Simulation summary

Bi3Sb3WO12 (R3) was studied in HSE06 (remark: doubtful: it includes the strain energy of another functional's geometry), where its energy of mixing from Bi6WO12 and Sb6WO12 in the R-3 structure equals 8.007 meV/atom.